When an O atom (bonded to 2 In and 1 Zn; 3.31 Å from the defect) at an O vacancy (charge 0; the missing O was bonded to 1 Ga and 2 Zn; nearest metals Ga at 1.4 Å, Zn at 1.6 Å, Zn at 2.4 Å, Zn at 3.2 Å and In at 3.5 Å) in low-density a-InGaZnO4 model with ρ = 5.24 g·cm⁻³ is calculated with HSE06 on r2SCAN geometries (remark: such values missed their lab check; a learned potential made the glass), the ¹⁷O quadrupole coupling C_Q (eQV_zz/h) is 5.86 MHz.

We ran HSE06 on r2SCAN geometries on an O atom (bonded to 4 In; 2.52 Å from the defect) at an O vacancy (charge +2; the missing O was bonded to 4 In; nearest metals In at 2.3 Å, In at 2.3 Å, In at 2.3 Å, In at 2.5 Å and In at 3.3 Å) in amorphous In-Zn mixed oxide with a molar In-to-Zn ratio of 1:1 (remark: such values missed their lab check; a learned potential made the glass; the structure isn't a minimum in HSE06; includes a lasting rearrangement of the glass) and found that its ¹⁷O quadrupole coupling C_Q (eQV_zz/h) is 2.30 MHz.